Computed values

| Compound | Symmetry | Case | Method | Remark | Result |
|---|---|---|---|---|---|
| HfZrTaS6 | P312 | neutral O interstitial, 27-atom cell | HISS | - | N(E) within ~0.4 eV of E_F 0.252 states/eV per atom |
| Co3Ni2Si5 | No. 123 | (110) surface, 3.9 Å film | DFT (LDA) | - | work function 5.26 eV |
| SrInGaO4 | No. 74 | - | DFT-r2SCAN | - | harmonic mean of the directional hole effective masses 2.286 m_0; G_H 30.98 GPa; polycrystalline Young's modulus (Hill) 86.45 GPa; SrIn2O4–SrGa2O4 mixing energy (Fd-3m endmembers as reference) 7.801 meV/atom; ν (Hill average) 0.395; speed of sound (longitudinal, polycrystalline) 5.557 km s⁻¹ |
| ZrMo2O8 | C2/m | Ta substituting for Zr, 1 in 4 | rVV10 | doubtful: it relaxed to a cell whose proportions differ from the given one's by over 8% | energy of substitution 2.25 eV |